First-principles data

| formula | symmetry | case | theory | remark | result |
|---|---|---|---|---|---|
| Fe in place of Al at the 180° domain wall on (21-30) in wurtzite AlN | - | an IDB* with a kink every 2½ cells, whose step moves those kinks, charge 0, one defect per 82 Å² of wall | r²SCAN on r²SCAN+rVV10 geometries | not checked against measurements | binding energy to the wall (positive if they attract) 0.018 eV; size of its energy difference between the two domains 0.000 eV |
| amorphous InGaZnO₄ with no adsorbates or capping groups | - | etch step CF4(g) → CF3 (on 1 O) + F (on 1 Ga and 1 Zn) (CF4 breaking its C-F bond), supercell cross-section 1.16 nm² | RPBE//r²SCAN+rVV10 | not checked against measurements; one patch of a glass that a learned potential made | adsorption energy before reaction (negative if bound) 0.25 eV; reaction energy (from the separated reactants to the product) -0.82 eV |
| oxygen vacancy near the interface of a HfO₂/SiO₂ bilayer on (001)-oriented Si₀.₇₅Ge₀.₂₅ strained to the lattice parameter of Si | - | 0.7 Å into the amorphous SiO2 from interface 1, the upper (001) face of Si0.75Ge0.25 against SiO2, total charge +1, reaction: among the atoms of Si-H-Si, a step that breaks Si-H and forms Si-Si and O-H | r²SCAN | one path at one site in one model; a more direct path may be much lower; the products have a lower arrangement; not checked against measurements | reverse barrier 1.30 eV |
| electron-attachment-induced PH₃ loss from gas-phase Co(CO)(NO)(PH₃) giving Co(CO)(NO)⁻ | - | - | ωB97M-V//ωB97X-D3(BJ) | not checked against measurements; spin-contaminated | thermochemical threshold energy at 0 K -0.44 eV |
| amorphous SiO₂ with 4.1 OH per 100 Å² of surface | - | reaction O-H* + HfCp(NMe2)3 → O-Hf(C5H5)(NMe2)2* + HNMe2 (HfCp(NMe2)3 = (cyclopentadienyl)tris(dimethylamido)hafnium) at a full inhibitor layer of 1,2,4-triazole (bound by triazole + OH* → C2H2N3* + H2O; 3.4 per nm²), simulation cell cross-section 1.45 nm² | r²SCAN+rVV10 | not checked against measurements; from a constrained structure, not a true saddle; one patch of a glass that a learned potential made; the slab has a lower form | transition-state energy (relative to the separated reactants) 0.78 eV; activation barrier (from the adsorbed state) 1.68 eV; shift of the transition-state energy by the inhibitor (inhibited less uninhibited surface, each at its best site) 2.37 eV |
| gaseous SiFCl2Br | - | name: bromodichlorofluorosilane | B2GP-PLYP-D3(BJ)//ωB97X-D3(BJ) | - | vertical ionization energy 11.47 eV; adiabatic ionization energy 11.03 eV |
| aqueous cleavage of the Si-O bond of SiH(OSiH3)2-OSiH3 (a cluster model of hydrogen silsesquioxane) by water (helped by H3PO4) | - | with 3 extra explicit water molecules and 1 M etchant, via an associative route | LC-ωPBE-D3(BJ)/SMD//B3LYP-D4 | this method missed its lab check | Gibbs energy barrier at 25 °C (largest rise from the reactants or any minimum reached first) 74.3 kJ/mol; log10 of the Eyring rate per bond in s⁻¹ (25 °C, 1 mol/L of etchant) -0.2 |
| fourth intermediate in the aqueous cleavage of the Si-N bond of Si(NH2)(OH)2-NHSiH3 (a cluster model of silicon nitride) by OH⁻ | - | 3 further explicit waters, etchant at 1 mol/L, associative path; at this point: adduct | ωB97M-V/SMD//B3LYP-D4 | - | Si-N Wiberg bond order (bond to the leaving group) 0.37; intrinsic atomic orbital charge on the central Si 1.79 e; intrinsic atomic orbital charge on the leaving N -0.96 e |
| β-Si₃N₄ | - | C_Si-O_N associate, charge -1, C1 symmetry, local vibrational mode: the 2nd highest of 2, mainly a stretch of Si-C, in a phonon gap | PBEsol at r²SCAN's lattice | its lab check passed, but had no case like this; may lie within the host's longitudinal optical band | harmonic wavenumber 744 cm-1 |
| loss of Cl⁻ from RhCl₂Br on gas-phase electron attachment to leave neutral RhClBr | - | - | B2GP-PLYP-D3(BJ)//ωB97X-D3(BJ) | not checked against measurements; a ground state's spin is unsure | thermochemical threshold energy at 0 K -1.13 eV |
| a Si dangling bond (backed by three Si) with added H near the interface of SiO2 on Si(001) (model 3) | - | 0.9 Å into the Si from interface 2 | HSE | one site in one model; a lower structure may be missing; this method missed its lab check | binding energy (positive if bound) relative to interstitial H 8.3 Å into the Si (Fermi level at the VBM of Si) 1.98 eV; binding energy (positive if bound) relative to interstitial H 8.3 Å into the Si (Fermi level at mid-gap of Si) 2.54 eV; binding energy (positive if bound) relative to interstitial H 8.3 Å into the Si (Fermi level at the CBM of Si) 2.18 eV |
| Ca/Ta co-doped zinc-blende GaN (8.33% Ca and 4.17% Ta, as fractions of cation sites) | - | unstressed, disorder represented by a single Ga₄₂Ca₄Ta₂N₄₈ quasirandom cell | HSE06 on r²SCAN+rVV10 geometries | not checked against measurements | highest filled level relative to the wurtzite phase's (aligned at the anions) 0.33 eV; lowest empty level relative to the wurtzite phase's (aligned at the anions) -0.22 eV |
| O vacancy near the (0001)-oriented 4H-SiC/Al₂O₃ interface | - | 4.3 Å into amorphous Al₂O₃ from interface 2 (C face, (000-1), of 4H-SiC), site bonded to 3 Al | TASK | one site in one model; not converged with the cell's size; a lower structure may be missing; the same calculation in HSE06 missed its lab check | effective correlation energy U (charge +1) 0.21 eV |
| H2S adsorbed on bare anatase TiO2(101) | - | coverage 0.86 per nm², intact | ωB97M-V//r²SCAN+rVV10 | not checked against measurements | adsorption energy (negative if bound) -0.71 eV |
| cation-deficient wurtzite Al₀.₇₅Sc₀.₂₅N with 2.08% of cation sites vacant to compensate Si on 6.25% of cation sites | - | (0001) layer biaxially strained by -1%, one Al₃₂Sc₁₂Si₃N₄₈ quasirandom cell, no configurational averaging | GGA-PBEsol | the same calculation in r2SCAN+rVV10 missed its lab check | optical permittivity perpendicular to c 5.20; optical permittivity along c 5.47 |
| gas-phase dissociation In(MeCp)Me2⁻ (rearranged) → In(MeCp)Me⁻ (rearranged) + CH3 | - | - | ωB97M-V//ωB97X-D3(BJ) | not checked against measurements | dissociation energy at 0 K 1.30 eV |
| gaseous NiI | - | name: nickel monoiodide | binary-encounter-Bethe (BEB) theory on Hartree-Fock orbitals with an ωB97M-V threshold | not checked against measurements; its ionization threshold is unsure; Hartree-Fock's electronic state may differ from DFT's | peak total electron-impact ionization cross section 8.63 Å²; electron energy at the peak of the ionization cross section 56 eV |
| TaP | I4₁md | suspended (001)-oriented film, 2.28 nm in thickness,, thickness: 16 atomic layers, termination: asymmetric (Ta on top), temperature: 300 K, transport axis: in-plane <100> with the higher conductance | PBEsol on rescaled r²SCAN geometries | not checked against measurements; functionals differ widely on its moments | ballistic conductance per width 11.9 G₀/nm; ballistic conductance per cross-sectional area 0.408 ×10¹⁵ S/m²; ratio to the bulk's ballistic conductance per area 8.01; ratio to the bulk's conductivity (at the same constant relaxation time) 5.85 |
| Σ51 (772)[1-10] symmetric tilt grain boundary in bcc Nb | - | - | r²SCAN + Landauer transport | this method missed its lab check | specific resistance 0.617 fΩ m²; mean electron reflection probability 53.5 %; Landauer conductance per area 0.8674 ×10¹⁵ S/m² |
| O_Si defect at a site 4.2 Å beneath the Ru/Si-terminated (110) surface of CsCl-structured RuSi | - | O moves off-site on relaxation | r²SCAN+rVV10 on rescaled rev-vdW-DF2 geometries | the same calculation in rev-vdW-DF2 missed its lab check on pure metals | substitution energy (O taken from gaseous H2O minus H2, Si returned to solid Si) 3.55 eV |
| cation-deficient wurtzite Al₀.₆₇Sc₀.₃₃N with 4.17% of cation sites vacant to compensate Ge on 12.5% of cation sites | - | unstressed, disorder represented by a single Al₂₄Sc₁₆Ge₆N₄₈ quasirandom cell | GGA-PBEsol | - | static permittivity perpendicular to c (at fixed strain) 10.53; static permittivity along c (at fixed strain) 14.11 |
| isolated neutral Tc–Pt atom pair | - | lowest electronic state found, relative to the separated-atom limit | scalar-relativistic CCSD(T) | not checked against measurements; lacks spin-orbit coupling, which matters here; less sure, as one determinant describes the pair poorly | interaction energy (1.1 Å apart) 151.7 eV; interaction energy (2 Å apart) -2.025 eV; interaction energy (2.2 Å apart) -3.304 eV |
| N at the [1-10] Σ19 (116) symmetric tilt grain boundary in bcc Mo | - | A = 0.61 nm² per solute | RPBE | only its sign in r2SCAN was checked against measurements | Rice-Wang change in the work of separation per solute atom (negative if embrittling) (solute left where the cleavage finds it) -0.53 eV |
| gas-phase reaction Ru(CO)3 → Ru(CO)2 + CO | - | - | PBE0-D3(BJ) | this method missed its lab check; a ground state's spin is unsure | bond dissociation enthalpy at 298 K 173.7 kJ/mol; reaction entropy at 298 K and 1 bar 142 J/(mol K) |
| dissociative ionization of gaseous ZrO(OH) by electron impact to give ZrO + OH⁺ + 2 e⁻ | - | - | B2GP-PLYP-D3(BJ)//ωB97X-D3(BJ) | not checked against measurements; a ground state's spin is unsure | thermochemical threshold energy at 0 K 18.10 eV |
| monoclinic ZrO₂ | - | Cd_Zr defect, in the q = -2 charge state | r²SCAN | such values missed their lab check, which had only other elements | initial-state Zr 3d binding-energy shift from the perfect crystal (one atom 3.3 Å from the defect's centre) -0.49 eV; initial-state Zr 3d binding-energy shift from the perfect crystal (one atom 3.4 Å from the defect's centre, the lower in value of 2 sorts there) -0.47 eV; initial-state Zr 3d binding-energy shift from the perfect crystal (one atom 3.4 Å from the defect's centre, the higher in value of 2 sorts there) -0.37 eV; initial-state Zr 3d binding-energy shift from the perfect crystal (one atom 3.5 Å from the defect's centre, the lower in value of 2 sorts there) -0.50 eV; initial-state Zr 3d binding-energy shift from the perfect crystal (mean over 3 atoms 3.5 Å from the defect's centre, the higher in value of 2 sorts there) -0.38 eV; initial-state Zr 3d binding-energy shift from the perfect crystal (one atom 3.9 Å from the defect's centre) -0.55 eV |
| zinc-blende InP | - | Vac_In-Vac_P associate, charge state -1, total spin 1/2, approximate point group C3v | PBEsol on HSE06 geometries | this charge is never the stable one | net spin on all the In atoms 0.65 electrons; net spin on all the P atoms 0.35 electrons |
| nitrogen incorporated in place of oxygen in the amorphous In₂O₃ network | - | at an O site with original In–O bond lengths of 2.06, 2.13, 2.21 and 2.44 Å | HSE06 (relaxed in HSE06) | a learned potential made the glass; not checked against measurements, and a related check on crystals missed; one site in one model | transition level below conduction band (+1/0) 0.03 eV; transition level below conduction band (0/-1) 0.68 eV; transition level above valence band (+1/-1) 1.60 eV; transition level above valence band (+1/0) 1.92 eV; transition level above valence band (0/-1) 1.27 eV |
| isolated neutral Lu–Bi atom pair | - | lowest state found, positive when the dipole vector (− to +) points toward Bi | scalar-relativistic r²SCAN | - | dipole moment (1.6 Å apart) -0.88 D; dipole moment (1.8 Å apart) -1.47 D; dipole moment (2 Å apart) -2.86 D; dipole moment (2.2 Å apart) -4.15 D; dipole moment (2.4 Å apart) -5.09 D; dipole moment (2.6 Å apart) -5.71 D |
| polar orthorhombic (Pca21) HfO₂ with La on 6.25% of the cation sites and F on 3.12% of the anion sites | - | zero external stress, single Hf₃₀La₂O₆₂F₂ SQS cell, lowest-lying free (unconstrained) switching path found, 32-f.u. cell | HSE06 on r²SCAN+rVV10 geometries | - | computed band gap (at the transition state) 5.94 eV |
| Ir(MeCp)(cod) adsorbed on Ir(111) | - | cod: 1,5-cyclooctadiene | optB88-vdW//rev-vdW-DF2 | the same calculation in rev-vdW-DF2 missed its lab check on binding energies | harmonic free energy of adsorption at 10 Pa (200 °C) -0.03 eV; harmonic free energy of adsorption at 10 Pa (300 °C) 0.26 eV; harmonic free energy of adsorption at 10 Pa (400 °C) 0.55 eV |
| V_O in a-In-Ga-Zn-O (In:Ga:Zn = 2:1:2) | - | per-site values, averaged | DD-PBE0 | a learned potential made the glass; not checked against measurements; leaves out sites that trap nothing, so probably too deep for the whole film; some of its traps are shallow in r2SCAN, and may ionise in a larger cell | transition level below conduction band (+2/0) 0.04 eV; transition level below conduction band (+2/0, after any downhill hop at each charge) -0.09 eV; transition level below conduction band (+2/0, with both charges kept at one site) 0.36 eV |